When Ba2CaOPb in P4/mmm, No. 123 is calculated with DFT (PBE) (remark: doubtful: the cell and its end members may not have kept one structure), the energy relative to the composition-weighted average of Ba3PbO and Ca3PbO in their Pm-3m forms is 61.81 meV per atom.